Computed values

transition-state theory on optB88-vdW//r²SCAN+rVV10 run on amorphous SiO2 with 4.1 OH per nm², reaction OH* + PhCOOH → C7H5O2* + H2O (PhCOOH = benzoic acid), 1.45 nm² cell, gas at 10 Pa (remark: not checked against measurements; one patch of a glass that a learned potential made; the slab has a lower form; with estimated vibrations) finished: Arrhenius activation energy of desorption of the gaseous product (250 °C) = 0.58 eV, log10 of the rate constant of desorption of the gaseous product in s⁻¹ (250 °C) = 9.8